DFT results

compound, space group, case, theory, remark, result
vanadium disilicide (VSi2), "P6222, no. 180", "helium at an interstitial site, another low site, He next to 2 V and 2 Si, 1.50 Å from the nearest ideal Si site", r²SCAN, -, He Bader charge -0.17 e; Bader atomic volume of helium 3.6 Å^3
F_Se in free-standing puckered monolayer GeSe, -, -, dielectric-dependent range-separated hybrid r2SCAN, -, most positive thermodynamically stable charge 1 e; smallest stable q (signed) -1 e
β-ZrF4(100) with one added ZrF4 unit, -, "ligand transfer F* + AlCl(CH3)2 → Cl* + AlF(CH3)2, which hands Cl to the added Zr atom (originally bonded to 6 F; already with 2 Cl in place of as many F), 1.54 nm² cell", HSE06-D3(BJ)//r2SCAN+rVV10, not checked against measurements, "binding energy of the reactant on the surface before reaction (negative if bound) -1.67 eV; ΔE (separated reactants → separated products) 0.13 eV; ΔE from separated reactants to adsorbed products, prior to desorption -0.98 eV; reaction energy of the product desorption step 1.10 eV; energy of reaction from isolated reactants to desorbed products, with the surface in its most stable structure found -0.01 eV"
uncovered MgO(100) substrate, -, "one impact of a neutral 50 eV Ar atom, incident along the normal, on a line that passes 0.62 Å from O at the top and 1.48 Å from Mg at the top, slab at 0 K, depths below the host's highest atom, negative above it", r2SCAN molecular dynamics, "one trajectory, not a mean", projectile depth in the 0.8 fs snapshot -3.77 Å; projectile depth in the 5 fs snapshot -3.12 Å; projectile depth in the 9.2 fs snapshot -2.47 Å; projectile depth in the 13.4 fs snapshot -1.82 Å; projectile depth in the 18 fs snapshot -1.18 Å; projectile depth in the 20.1 fs snapshot -0.93 Å